{"formula": "biaxially strained (−3.0%) clean Ge(001)-(2×1)", "case": "reaction SiH2Cl2(g) → SiHCl2* + H* (dissociative adsorption) at the two atoms of one dimer (bare Ge and bare Ge), 2.41 nm² cell", "xc": "RPBE//r2SCAN+rVV10", "remark": "r2SCAN+rVV10 missed its lab check on barriers", "E_a (relative to the adsorbed state) [eV]": 0.64, "E_TS relative to separated reactants [eV]": 0.88, "reverse barrier height E_b,rev [eV]": 1.58, "overall reaction barrier, maximum energy rise from any state to a subsequent state [eV]": 0.88}
{"formula": "bare tetragonal SrTiO3(001), SrO-ended", "case": "etch step *OH + *OH → *O + H2O(g) (H2O forming from OH and a neighbouring OH; once the site has reacted with 2 HCl), 1.21 nm² cell", "xc": "r2SCAN+rVV10", "remark": "not checked against measurements; a higher saddle may lie on the way; the initial surface may have a lower form; the saddle covers only a later part of the step", "E_a [eV]": 0.44, "max_(i<j) (E_j − E_i) along the reaction path, including desorption [eV]": 1.54}
{"formula": "otherwise H-covered Si(001) with a (2×1) reconstruction", "case": "reaction Ge2H5* → GeH* + GeH4(g) (elimination from an adsorbed fragment; the group's GeH3 leaves with one of its own H atoms) at the two atoms of one dimer (Si-Ge2H5 and Si-H), 2.36 nm² cell", "xc": "ωB97M-V//r2SCAN+rVV10 with a CCSD(T) cluster correction", "remark": "not checked against measurements; the saddle covers only part of the step", "energy barrier measured from the start of the path [eV]": 1.64, "E_a,rev (from an intermediate) [eV]": 0.16, "ΔE‡_overall, largest rise from any state to a subsequent one, desorption step included [eV]": 1.79}
{"formula": "amorphous SiO2 with 4.1 OH/nm²", "case": "reaction Mo(MeCp)(CO)2(NO) → Mo(MeCp)(CO)(NO)* + CO (Mo(MeCp)(CO)2(NO) = dicarbonyl(methylcyclopentadienyl)(nitrosyl)molybdenum), 1.45 nm² cell", "xc": "HSE06-D3(BJ)//r2SCAN+rVV10", "remark": "r2SCAN+rVV10 missed its lab check on barriers; a lower path may exist; one patch of a glass that a learned potential made; the slab has a lower form", "activation energy E_a referenced to the adsorbed state [eV]": 2.11, "E_TS relative to the separated reactants [eV]": 0.79}
{"formula": "bare rutile TiO2(110)", "case": "reaction HfCl4 → HfCl3* + Cl* (dissociative adsorption), 1.15 nm² cell", "xc": "r2SCAN+rVV10", "remark": "this method missed its lab check on barriers; sensitive to the slab's thickness", "E_a (relative to the adsorbed state) [eV]": 0.38, "E_TS relative to separated reactants [eV]": -1.84, "reverse barrier height E_b,rev [eV]": 0.01, "overall reaction barrier, maximum energy rise from any state to a subsequent state [eV]": 0.38}
{"formula": "(2×1) Si0.5Ge0.5(100) with one hydrogen atom chemisorbed on each atom of the surface dimers", "case": "etch step (*Ge)2SiH2 → the surface without it + SiH2(g) (SiH2 leaving; once the site has reacted with 1 H2), at the Si that starts bonded to H at 1.49, H at 1.49, Ge at 2.38 and Ge at 2.38 Å, whose 2.38 Å bond breaks, 1.22 nm² cell", "xc": "HSE06-D3(BJ)//r2SCAN+rVV10", "remark": "r2SCAN+rVV10 missed its lab check on barriers; no saddle was found; one random arrangement of the alloy", "E_a [eV]": 4.54}
{"formula": "clean GaN(000-1)-2×2 with Ga adatoms", "case": "reaction N2H4(g) → NH2* + NH2* (dissociative adsorption; NH2 goes to the N rest atom and NH2 to the Ga adatom) at an adatom and the nearest rest atom (bare Ga and bare N), 1.05 nm² cell", "xc": "r2SCAN+rVV10", "remark": "this method missed its lab check on barriers", "E_a (relative to the adsorbed state) [eV]": 1.28, "E_TS relative to separated reactants [eV]": -0.60, "reverse barrier height E_b,rev [eV]": 2.37}
{"formula": "bare Ru(0001)", "case": "reaction CCTBA → C12H9Co2O6* + H* (by C-H scission; CCTBA = dicobalt hexacarbonyl tert-butylacetylene), 1.01 nm² cell", "xc": "optB88-vdW//r2SCAN+rVV10", "remark": "r2SCAN+rVV10 missed its lab check on barriers; the adsorbed molecule has a nearly broken bond", "activation energy E_a referenced to the adsorbed state [eV]": 0.24}
{"formula": "amorphous Si2N2O with 1.7 NH2, 3.4 OH and 3.4 NH per nm²", "case": "reaction O-H* + SnCl4 → O-SnCl3* + HCl, 1.18 nm² cell", "xc": "rev-vdW-DF2//r2SCAN+rVV10", "remark": "r2SCAN+rVV10 missed its lab check on barriers; its edge-sharing tetrahedra may be unusually reactive; one patch of a glass that a learned potential made; the slab has a lower form", "activation energy E_a referenced to the adsorbed state [eV]": 0.86, "E_TS relative to the separated reactants [eV]": -0.24}
{"formula": "a-HfSiO4", "case": "reaction Hf-O + H2O → Hf-OH + H-O of one molecule with one Hf-O bond, at one 2.07 Å bond picked as typical, with the attacked Hf bonded to 6 O, and the leaving O to 3 Hf at angles of 98° and 138° to the bond", "xc": "r2SCAN+rVV10", "remark": "barely checked against measurements; a learned potential made the glass; other bonds change too; probably about 0.2 eV too low, to judge by coupled cluster on molecules; the search is unsure in glasses with a metal; includes the molecule's move from another atom, where it may react more easily; the attacked bond doesn't fully break", "E_act with respect to the molecule's most favorable state next to the bond [eV]": 1.42}
{"formula": "amorphous AlF3", "case": "ligand transfer F* + Al(CH3)3 → CH3* + AlF(CH3)2, which hands CH3 to a top Al atom (originally bonded to 5 F), 1.39 nm² cell", "xc": "rev-vdW-DF2//r2SCAN+rVV10", "remark": "r2SCAN+rVV10 missed its lab check on barriers; a higher saddle may lie on the way; one site of one small amorphous model", "activation energy E_a, referenced to the adsorbed state [eV]": 0.10, "transition state energy with respect to the separated reactants [eV]": -0.53, "energy barrier of the back reaction from the adsorbed products [eV]": 0.83, "max_(i<j) (E_j − E_i) along the reaction path, including desorption [eV]": 1.08}
{"formula": "amorphous HfO2 with 6.7 OH per nm²", "case": "reaction O-H* + SiMe3(NMe2) → O-SiMe3* + HNMe2 (SiMe3(NMe2) = (dimethylamino)trimethylsilane), 1.19 nm² cell", "xc": "optB88-vdW//r2SCAN+rVV10", "remark": "r2SCAN+rVV10 missed its lab check on barriers; one patch of a glass that a learned potential made", "activation energy E_a referenced to the adsorbed state [eV]": 0.73, "E_TS relative to the separated reactants [eV]": -0.45}
{"formula": "biaxially strained Cl-covered Si(001)-(2×1), ε = +1.5%", "case": "reaction C (second layer) + Si (top layer) → C (top layer) + Si (second layer) (direct exchange between the top two layers; the two bonded atoms swap places directly, with no adatom or vacancy to help), 2.44 nm² cell", "xc": "RPBE//r2SCAN+rVV10", "remark": "not checked against measurements", "E_a [eV]": 2.88, "E_a,rev (from an intermediate) [eV]": 1.68}
{"formula": "a-SiCN:H with 21 at.% H (modeled as Si46N32C26H28)", "case": "reaction Si-N + NH3 → Si-NH2 + H-N of one molecule with one Si-N bond, mean over 3 typical bonds", "xc": "r2SCAN+rVV10", "remark": "barely checked against measurements; the glass is a bond-switching model; this glass's gap and easiest reactions may be those of defects; probably about 0.2 eV too low, to judge by coupled cluster on molecules; many such bonds gave no path; at some sites the attacked bond doesn't fully break; at some sites the search may have missed a lower form; at some sites a higher saddle may lie on the way; at some sites it includes the molecule's move from another atom, where it may react more easily", "E_act with respect to the molecule's most favorable state next to the bond [eV]": 2.12}
{"formula": "bare TiN(100)", "case": "reaction Ru(EtCp)(dmpd) → C14H19Ru* + H* (by C-H scission, with the H going to the surface's N; Ru(EtCp)(dmpd) = (2,4-dimethylpentadienyl)(ethylcyclopentadienyl)ruthenium), 1.16 nm² cell", "xc": "optB88-vdW//r2SCAN+rVV10", "remark": "r2SCAN+rVV10 missed its lab check on barriers", "activation energy E_a referenced to the adsorbed state [eV]": 1.19, "E_TS relative to the separated reactants [eV]": 0.00}
{"formula": "beta-Si3N4 (0001) surface, 6.0 NH2/nm² + 6.0 NH/nm²", "case": "reaction N-H* + N-SiCl3* → (N)2SiCl2* + HCl (later ligand exchange; following N-H* + SiCl4 → N-SiCl3* + HCl; the grafted Si is bonded to one NH of the surface), 1.50 nm² cell", "xc": "r2SCAN+rVV10", "remark": "this method missed its lab check on barriers", "E_a [eV]": 1.96, "reverse barrier height with respect to the products in their adsorbed state [eV]": 1.64}
{"formula": "amorphous Ta2O5 with 4.7 OH/nm²", "case": "reaction O-H* + Ti(OiPr)4 → O-Ti(OiPr)3* + iPrOH (first ligand exchange), 1.27 nm² cell", "xc": "HSE06-D3(BJ)//r2SCAN+rVV10", "remark": "r2SCAN+rVV10 missed its lab check on barriers; one patch of a glass that a learned potential made", "E_a (relative to the adsorbed state) [eV]": 0.71, "E_TS relative to separated reactants [eV]": -1.65, "reverse barrier height with respect to the products in their adsorbed state [eV]": 0.47, "ΔE‡_overall, largest rise from any state to a subsequent one, desorption step included [eV]": 1.15}
{"formula": "bare cubic TaN(100), distorted", "case": "reaction H2 → H* + H* (with one H going to the surface's N), 1.54 nm² cell", "xc": "RPBE//r2SCAN+rVV10", "remark": "r2SCAN+rVV10 missed its lab check on barriers; a structure isn't fully relaxed; its electronic state is in doubt; the ideal slab's distortion is peculiar to this cell", "activation energy E_a referenced to the adsorbed state [eV]": 0.59, "E_TS relative to the separated reactants [eV]": 0.73}
{"formula": "Rh(111) with 1.0×10¹⁴ Br/cm² on its terrace", "case": "etch step *RhBr + *Br → RhBr2(g) (the Rh is an adatom, and takes Br from the terrace), 0.99 nm² cell", "xc": "rev-vdW-DF2//r2SCAN+rVV10", "remark": "not checked against measurements; its electronic state is in doubt; r2SCAN+rVV10's magnetism here may be an artefact; the saddle may be that of another motion", "E_a [eV]": 0.16, "energy barrier of the back reaction from the adsorbed products [eV]": 0.38}
{"formula": "bare tungsten(110)", "case": "reaction Hf(OtBu)4 → Hf(OtBu)3* + OtBu* (Hf(OtBu)4 = tetrakis(tert-butoxo)hafnium), 1.48 nm² cell", "xc": "RPBE//r2SCAN+rVV10", "remark": "r2SCAN+rVV10 missed its lab check on barriers; crowded by its periodic images", "activation energy E_a referenced to the adsorbed state [eV]": 0.26, "E_TS relative to the separated reactants [eV]": 1.98}
{"formula": "a-Al3O3N", "case": "reaction Al-N + H2O → Al-OH + H-N of one molecule with one Al-N bond, at one 1.82 Å bond picked as typical, with the attacked Al bonded to 2 O and 2 N, and the leaving N to 4 Al at angles of 106°, 115° and 127° to the bond", "xc": "r2SCAN on r2SCAN+rVV10 geometries", "remark": "barely checked against measurements; a learned potential made the glass; other bonds change too; probably about 0.2 eV too low, to judge by coupled cluster on molecules; the search is unsure in glasses with a metal; includes the molecule's move from another atom, where it may react more easily; the attacked bond doesn't fully break", "E_act with respect to the molecule's most favorable state next to the bond [eV]": 1.50}
{"formula": "AlN(0001), with NH2 on three in four of the top Al atoms and NH3 on the rest, carrying the product of N-H* + MoOCl4 → N-MoOCl3* + HCl", "case": "reaction MoOCl3* + H2 → MoHCl3(OH)*, 1.00 nm² cell", "xc": "ωB97M-V//r2SCAN+rVV10", "remark": "not checked against measurements; the polar slab has an unscreened field; the precursor's own reaction is doubtful; the reference surface relaxed to a lower form", "activation energy E_a referenced to the adsorbed state [eV]": 2.25, "E_TS relative to the separated reactants [eV]": 2.12, "reaction energy to the adsorbed products, relative to the separated reactants [eV]": 0.37}
{"formula": "amorphous Al2O3 with 7.2 OH/nm²", "case": "reaction O-[C4H12NSi]* + Mo(NtBu)2(NMe2)2 → O-Mo(NtBu)2(NMe2)* + [C4H12NSi]NMe2 (Mo(NtBu)2(NMe2)2 = bis(tert-butylimido)bis(dimethylamido)molybdenum) at a full inhibitor layer of bis(dimethylamino)dimethylsilane (bound by SiMe2(NMe2)2 + H* → SiC4H12N* + C2H7N; 1.8 per nm²), less one molecule per cell,, 1.11 nm² cell", "xc": "rev-vdW-DF2//r2SCAN+rVV10", "remark": "not checked against measurements; an unconfirmed saddle; crowded by its periodic images; one patch of a glass that a learned potential made; other bonds change too; the slab has a lower form", "activation energy E_a referenced to the adsorbed state [eV]": 1.76}
{"formula": "Nb(110) with 4.9×10¹⁴ Cl/cm² on its terrace", "case": "etch step *NbOCl2 + *Cl → NbOCl3(g) (the Nb is an adatom, and takes Cl from the terrace), 1.23 nm² cell", "xc": "RPBE//r2SCAN+rVV10", "remark": "not checked against measurements; the initial surface has a lower form", "E_a [eV]": 0.16}